Simulation summary

We ran rev-vdW-DF2 on the reaction N2O* → NO* + N* on Ni(111) and found that its N-N distance in the transition state (breaking bond) is 1.61 Å, its magnitude of the transition state's imaginary frequency (rigid slab) is 386 cm-1, its net Bader charge on the adsorbate in the transition state is -0.94 e and its zero-point correction to the forward barrier is -0.03 eV.
We ran rev-vdW-DF2 on the SiF* ⟶ F* + Si* dissociation on the Si-terminated (10-12) facet of TaSi2 (remark: the surface itself rearranges; the barrier may be too low, as DFT didn't follow the whole path; a much lower path may exist) and found that its F-Si distance in the transition state (breaking bond) is 2.33 Å, its magnitude of the transition state's imaginary frequency (rigid slab) is 72 cm-1, its net Bader charge on the adsorbate in the transition state is -0.67 e and its zero-point correction to the forward barrier is -0.04 eV.
When cubic iron (Fe) (Im-3m) (in tension along [100], other stresses relaxed) is calculated with RPBE (remark: functionals differ widely for this metal), the true tensile stress (at 12.5% tensile strain) is 8.50 GPa, the true tensile stress (at 15% tensile strain) is 9.01 GPa, the true tensile stress (at 17.5% tensile strain) is 9.29 GPa and the true tensile stress (at 20% tensile strain) is 9.06 GPa.
We ran r²SCAN on the Σ17 (223)[1-10] symmetric tilt grain boundary in rock-salt TiC (remark: not checked against measurements; a lower structure may exist) and found that its grain boundary energy is 2.057 J/m² and its excess volume per area is 0.27 Å.
When hexagonal close-packed zinc (r2SCAN structure) is calculated with LAK + Boltzmann transport with a constant relaxation time (remark: the same calculation in r2SCAN missed its lab check on Hall coefficients for a constant mean free path; a component's sign depends on the scattering that is assumed), the ordinary weak-field Hall coefficient at 295 K (negative if electron-like) (field along a) is -0.603 ×10⁻¹⁰ m³/C, the ordinary weak-field Hall coefficient at 295 K (negative if electron-like) (field along c) is 2.56 ×10⁻¹⁰ m³/C and the ordinary weak-field Hall coefficient at 295 K (negative if electron-like) (averaged over directions) is 0.451 ×10⁻¹⁰ m³/C.
When a free-standing (111) film of 5 cation layers cut from polar orthorhombic (Pca21) ZrO2 (polar axis c, at +3% biaxial strain, bare) is calculated with LDA on r²SCAN+rVV10 geometries (remark: not checked against measurements; includes the effect of the field from its faces' net charge), the excess energy per surface area (mean of both faces, relative to the equally strained crystal) is 1.478 J/m² and the energy relative to the bulk monoclinic (P21/c) phase without strain is 584.9 meV per cation.
When interstitial W in ferroelectric LiNbO3 (R3c) is calculated with DD-RSH-CAM (remark: a lower state may be missing; spin-orbit coupling matters here, and is left out; less sure for a partly filled d or f shell; this method missed its lab check), the transition level above valence band (+1/0) is 5.19 eV and the transition level below conduction band (+1/0) is 1.10 eV.
We ran harmonic transition-state theory on rev-vdW-DF2 on CHCCH(ads) → CHC(ads) + CH(ads) on Cu(111) (remark: this method missed its lab check on barriers) and found that its log10 of the forward rate constant in s⁻¹ (200 °C) is -5.2, its log10 of the forward rate constant in s⁻¹ (300 °C) is -2.0, its log10 of the forward rate constant in s⁻¹ (400 °C) is 0.3 and its log10 of the backward rate constant in s⁻¹ (300 °C, per site at unit coverages) is 6.9.
We ran HSE06-D3(BJ)//r²SCAN+rVV10 on the reaction Al (adatom) + Ge (top layer) → Al (top layer) + Ge (adatom) (incorporation of an adatom) on bare Ge(001)-2×1 surface (2.56 nm² cell) (remark: not checked against measurements) and found that its incorporation energy (negative if favourable) is -0.15 eV.
We ran HSE06 on r²SCAN geometries on an O atom (bonded to 2 In and 1 Zn; 3.66 Å from the defect) at an O vacancy holding one H (charge -1; as H on metal; the missing O was bonded to 2 In and 1 Ga; nearest metals Zn at 1.5 Å, In at 1.9 Å, Zn at 2.1 Å, Zn at 2.6 Å and Ga at 3.0 Å) in amorphous InGaZnO4 (cooled at 270 K/ps) (remark: such values missed their lab check; a learned potential made the glass; metals trap two of the electrons, and in HSE06 such forms are almost never as stable as charge +1; includes a lasting rearrangement of the glass) and found that its quadrupole coupling C_Q of ¹⁷O is 5.14 MHz.
When an O atom (bonded to 2 In and 1 Ga; 3.45 Å from the defect) at interstitial H (charge -1; as a hydroxyl; nearest metals In at 2.5 Å, In at 2.7 Å, Zn at 2.8 Å, Zn at 2.8 Å and In at 2.9 Å) in a-InGaZnO (In:Ga:Zn = 2:1:1) is calculated with r²SCAN (remark: not checked against measurements; a learned potential made the glass; the structure isn't a minimum in HSE06; metals trap two of the electrons, and in HSE06 such forms are almost never as stable as charge +1; includes a lasting rearrangement of the glass; without the cell's charged background, about 0.2 eV higher per unit of positive charge; with the core hole its sign may differ), the initial-state O 1s binding-energy shift (relative to its element's mean in the defect-free film) is -0.43 eV and the initial-state O 1s binding-energy shift (relative to the same atom without the defect) is 0.20 eV.
When the gas-phase dissociation SiCpF3 → SiCpF2 + F is calculated with B2GP-PLYP-D3(BJ)//ωB97X-D3(BJ) (remark: not checked against measurements), the bond dissociation energy at 0 K is 6.90 eV.
When the CNH2/W(110) adsorption system is calculated with rev-vdW-DF2, the net Bader charge on the adsorbate is -0.87 e, the work function change on adsorption (one adsorbate per 1.14 nm²) is -0.57 eV and the highest harmonic wavenumber of the adsorbate is 3419 cm-1.
When the Ga self-interstitial (Ga_i) in beta-gallium oxide (C2/m) (charge +2, spin 1/2, about Cs symmetry, nucleus: O with 3 Ga at 1.82 to 1.84 Å, 1.82 Å from the atom with the most spin) is calculated with HSE06 (remark: this charge is never the stable one), the principal ¹⁷O hyperfine value (smallest in size) is -78.6 MHz, the principal ¹⁷O hyperfine value (middle in size) is -78.7 MHz, the principal ¹⁷O hyperfine value (largest in size) is -103 MHz and the core-polarization part of the isotropic ¹⁷O hyperfine coupling is 4.86 MHz.
When the reaction C2H4* → CH2CH* + H* on Si-terminated tetragonal MoSi2(112) is calculated with harmonic transition-state theory on RPBE//rev-vdW-DF2 (remark: the surface itself rearranges), the log10 of the forward rate constant in s⁻¹ (200 °C) is 0.2, the log10 of the forward rate constant in s⁻¹ (300 °C) is 2.4, the log10 of the forward rate constant in s⁻¹ (400 °C) is 4.0, the log10 of the backward rate constant in s⁻¹ (300 °C, per site at unit coverages) is 0.3 and the log10 of the reaction probability per collision from the gas (300 °C) is -8.9.
When C on Al's site in zinc-blende AlAs (F-43m) (charge +1, no free-carrier scattering, 1e20 defects/cm³) is calculated with PBEsol (partly with r²SCAN force constants) + T-matrix and Boltzmann transport (remark: the same calculation in r2SCAN missed its lab check on dopants that give free carriers; the defect's scattering is probably a little low), the lattice thermal conductivity at 300 K (with only the defect's force-constant change) is 39.9 W/(m K).
When tetraisopropoxohafnium adsorbed on a full inhibitor layer of acetylacetone (enol) (bound by Hacac + NH2* → C5H7O2* + NH3; 3.4 per nm²) on amorphous Si3N4 with 4.3×10¹⁴ cm⁻² NH2 and 4.3×10¹⁴ cm⁻² NH (1.16 nm² cell) is calculated with transition-state theory on r²SCAN+rVV10 (remark: not checked against measurements; crowded by its periodic images; one patch of a glass that a learned potential made; the slab has a lower form; with estimated vibrations), the Arrhenius activation energy of molecular desorption (250 °C) is 1.41 eV, the log10 of the prefactor of molecular desorption in s⁻¹ (250 °C) is 23.2, the log10 of the rate constant of molecular desorption in s⁻¹ (150 °C) is 6.3, the log10 of the rate constant of molecular desorption in s⁻¹ (250 °C) is 9.5 and the log10 of the rate constant of molecular desorption in s⁻¹ (350 °C) is 11.7.
When a B atom (bonded to 3 C) of gaseous trimethylborane (BMe3) (isolated molecule) is calculated with PBEsol ΔSCF on r²SCAN+rVV10 geometries, the core-level B 1s binding energy (from the vacuum level, calibrated to one measured line) is 196.16 eV and the core-level B 1s binding-energy shift (relative to B bonded to 3 Cl in gaseous BCl3) is -3.82 eV.
We ran binary-encounter-Bethe (BEB) theory on Hartree-Fock orbitals with an ωB97M-V threshold on gaseous SnH3Me (name: trihydrido(methyl)tin) (remark: not checked against measurements) and found that its total electron-impact ionization cross section at 12 eV is 0.206 Å², its total electron-impact ionization cross section at 15 eV is 1.39 Å², its total electron-impact ionization cross section at 20 eV is 3.54 Å², its total electron-impact ionization cross section at 30 eV is 6.30 Å², its total electron-impact ionization cross section at 50 eV is 8.07 Å² and its total electron-impact ionization cross section at 70 eV is 8.17 Å².
When a Ge-vacancy complex (GeNb–VNb) in niobium (Nb) (in the lowest form on its migration path) is calculated with RPBE (remark: the same calculation in PBEsol missed its lab check), the relaxation volume is -11.7 Å³.
When anatase TiO2 co-doped with 1 Ca substituting for Ti and 2 interstitial H per 8 formula units (lowest arrangement found, stress-free, space group P1, the ideal anatase cell's axes a ≤ b, single domain at 0 K and fixed strain) is calculated with r²SCAN+rVV10 with PBEsol's Born charges and ε∞ (remark: this method missed its lab check; the cell is polar, so this may be a frozen ferroelectric's response), the mean static permittivity is 33.4, the static permittivity along a is 35.5, the static permittivity along b is 42.5 and the static permittivity along c is 22.2.
When the reaction Si-C + H2O → Si-OH + H-C of one molecule with one Si-C bond in amorphous SiBCN with 8% H (modelled as Si28B24N54C8H10) (at one 1.82 Å bond picked for a low transition state, with the attacked Si bonded to 3 N and 1 C, and the leaving C to 1 B and 2 Si at angles of 106° and 133° to the bond) is calculated with rev-vdW-DF2 on r²SCAN+rVV10 geometries (remark: not checked against measurements; the glass is a bond-switching model; other bonds change too; this glass's gap and easiest reactions may be those of defects; counted from a lower form of the glass), the energy of the molecule beside the bond before it reacts (relative to the free gas and the empty glass) is -0.62 eV.
When Co(CO)(NO) on Si-terminated CoSi2(111) is calculated with rev-vdW-DF2, the shortest bond from adsorbate Co to surface Si is 2.23 Å, the shortest bond from adsorbate Co to surface Co is 2.46 Å, the shortest bond from adsorbate N to surface Si is 1.79 Å, the shortest bond from adsorbate N to surface Co is 1.87 Å, the shortest bond from adsorbate O to surface Si is 1.81 Å and the Co-C bond length within the adsorbate is 1.75 Å.
We ran LC-ωPBE-D3(BJ)/SMD//B3LYP-D4 on Si-O acid hydrolysis in Si(OH)3-OPO(OH)2 (cluster model of PSG, etchant: H3O⁺, solvent: water) (3 further explicit waters, etchant at 1 mol/L, associative path) (remark: this method missed its lab check; probably too high, as the hydronium must stay beside the bond) and found that its Gibbs energy barrier at 25 °C (largest rise from the reactants or any minimum reached first) is 57.0 kJ/mol and its log10 of the Eyring rate per bond in s⁻¹ (25 °C, 1 mol/L of etchant) is 2.8.
We ran ωB97M-V//ωB97X-D3(BJ) on the gas-phase dissociative electron attachment e⁻ + Mo(NH2)2 → Mo(NH2) + NH2⁻ (remark: not checked against measurements; a structure keeps a stray imaginary mode) and found that its thermochemical threshold energy at 0 K is 2.93 eV.
When tetrakis(dimethylamido)hafnium adsorbed on a full inhibitor layer of butylphosphonic acid (bound by BuPO3H2 + H* → PC4H10O3* + H2; 5.1 per nm²), less one molecule per cell, on Si(100)-(2×1), with one H on each dimer atom (1.18 nm² cell) is calculated with transition-state theory on optB88-vdW//r²SCAN+rVV10 (remark: not checked against measurements; with estimated vibrations), the log10 of the rate constant of molecular desorption in s⁻¹ (150 °C) is 8.8, the log10 of the rate constant of molecular desorption in s⁻¹ (250 °C) is 10.8 and the log10 of the rate constant of molecular desorption in s⁻¹ (350 °C) is 12.1.
We ran B2GP-PLYP-D3(BJ)//ωB97X-D3(BJ) on gaseous VOBr (name: bromooxovanadium) (remark: not checked against measurements) and found that its adiabatic ionization energy is 8.40 eV, its vertical electron affinity is 1.54 eV, its adiabatic electron affinity is 1.69 eV and its anion vertical detachment energy is 1.76 eV.
When the elementary step P2_ads → 2 P_ads at the Al-terminated Al3Ta(110) surface is calculated with harmonic transition-state theory on r²SCAN+rVV10//rev-vdW-DF2 (remark: the same calculation in rev-vdW-DF2 missed its lab check on barriers; the barrier may be too low, as DFT didn't follow the whole path), the log10 of the forward rate constant in s⁻¹ (200 °C) is -1.1, the log10 of the forward rate constant in s⁻¹ (300 °C) is 1.4, the log10 of the forward rate constant in s⁻¹ (400 °C) is 3.2 and the log10 of the backward rate constant in s⁻¹ (300 °C, per site at unit coverages) is 4.7.
When substitutional C (CTe) in trigonal tellurium (P3_121) (with the pure elements as reservoirs) is calculated with r²SCAN+rVV10 with HSE06 band edges (remark: an unsure finite-size correction; not checked against measurements), the formation energy with Fermi level in mid gap is 4.21 eV and the most stable charge with Fermi level in mid gap is -1 e.
When a two-atom system of uncharged Be and Os in free space (lowest electronic state found) is calculated with scalar-relativistic r²SCAN, the energy of the next electron configuration found above the lowest (1.6 Å apart) is 0.73 eV and the energy of the next electron configuration found above the lowest (1.8 Å apart) is 0.26 eV.
When polar orthorhombic (Pca21) HfO2 with Sb on 18.8% of the cation sites and compensating vacancies on 4.69% of the O sites (stress-free, one quasi-random Hf26Sb6O61 cell, uniform polarization reversal with the polar and spacer layers swapping roles) is calculated with r²SCAN (remark: not checked against measurements; another path to the same state is lower), the switching barrier is 48.6 meV per formula unit.
When a substitutional Ge impurity at the Al site paired with a H interstitial defect (Ge_Al–H_i) in α-alumina (charge -1, spin 1/2, about C3 symmetry, nucleus: Ge with 1 H at 1.48 Å and 3 O at 1.95 Å, part of the defect and with the most spin) is calculated with DD-PBE0 on HSE06 geometries, the quadrupole coupling eQVzz/h of ⁷³Ge is 126 MHz and the net spin on the atom (in its Voronoi cell) is 0.478 electrons.